First-principles data

A neutral La vacancy in La2Rh3Ge in R-3m (24-atom cell) was studied in GGA-PBEsol, where its DOS within ~0.4 eV of E<sub>F</sub> equals 0.526 states/eV per atom.

In substituting for Ag (site 1 of 2) in AuAg2Sn in I-4m2 (1 in 16) was studied in optB88-vdW, where its DOS within ~0.4 eV of E<sub>F</sub> equals 0.343 states/eV per atom.

A Cl-for-P substitution (ClP) (6-fold site) in WP<sub>2</sub> (tungsten diphosphide) in #12 (substitution level 1/24) was studied in HSE03, where its DOS within ~0.4 eV of E<sub>F</sub> equals 0.268 states/eV per atom.

A S-for-B substitution (SB) in ReB2-type tungsten diboride (substitution level 1/16) was studied in GGA-PBEsol, where its DOS within ~0.4 eV of E<sub>F</sub> equals 0.238 states/eV per atom.

Within BEEF-vdW, neutral antisite W on the Mo sublattice (WMo) in W<sub>7</sub>Mo in #229 (cell size N<sub>atoms</sub> = 32) is found to have a DOS within ~0.4 eV of E<sub>F</sub> of 0.483 states/eV per atom.

Re substituting for Nb in D022 NbPd3 in I4/mmm (1 in 9) was studied in SOGGA11, where its DOS within ~0.4 eV of E<sub>F</sub> equals 0.564 states/eV per atom.

A N-for-S substitution (NS) (site 4 of 5) in Sn<sub>2</sub>Mo<sub>2</sub>S<sub>7</sub>Te in #8 (substitution level 1/28) was studied in r2SCAN-L, where its DOS within ~0.4 eV of E<sub>F</sub> equals 0.395 states/eV per atom.

Within GGA-PBEsol, a P-for-O substitution (PO) (next to 2 Ru) in RuWO<sub>5</sub> in #51 (substitution level 1/20) is found to have a DOS within ~0.4 eV of E<sub>F</sub> of 0.269 states/eV per atom.

A neutral Si-on-Ge antisite in SrRhGe2Si in I4mm (25-atom cell) was studied in HISS, where its DOS within ~0.4 eV of E<sub>F</sub> equals 0.300 states/eV per atom.

Within GGA-PBEsol, Sr<sub>2</sub>Ca<sub>2</sub>FePtO<sub>8</sub> in #38 is found to have a DOS within ~0.4 eV of E<sub>F</sub> of 0.258 states/eV per atom, a degree of spin polarisation around E<sub>F</sub> of -33.43 % and a max. atomic spin moment m<sub>s</sub> of 2.914 μ_B.

Within mBEEF, a Hf-for-W substitution (HfW) in WRuB<sub>4</sub> in #187 (substitution level 1/4) is found to have a DOS within ~0.4 eV of E<sub>F</sub> of 0.318 states/eV per atom.

L10 AuCu was studied in mBEEF, where its DOS within ~0.4 eV of E<sub>F</sub> equals 0.271 states/eV per atom.

Within r2SCAN+rVV10, a Cr-for-vanadium substitution (Cr<sub>V</sub>) (next to 4 Ti and 4 V) in TiV<sub>2</sub>Ir in #216 (substitution level 1/16) is found to have a DOS within ~0.4 eV of E<sub>F</sub> of 0.750 states/eV per atom.

Sc6As4TeS in C2/m was studied in r2SCAN+SOC, where its DOS within ~0.4 eV of E<sub>F</sub> equals 0.342 states/eV per atom and its ΔE<sub>mix</sub> vs. Immm Sc<sub>3</sub>As<sub>2</sub>S and Immm Sc<sub>3</sub>As<sub>2</sub>Te equals 5.928 meV/atom.

Within r2SCAN+D3(BJ), an O-for-N substitution (ON) in Sc<sub>2</sub>TiSnN in #123 (substitution level 1/6) is found to have a DOS within ~0.4 eV of E<sub>F</sub> of 0.791 states/eV per atom.

Within r²SCAN, MnFeIr2Co2Ga2 in P-4m2 is found to have a DOS within ~0.4 eV of E<sub>F</sub> of 0.414 states/eV per atom, a degree of spin polarisation around E<sub>F</sub> of 10.66 % and a max. atomic spin moment m<sub>s</sub> of 3.467 μ_B.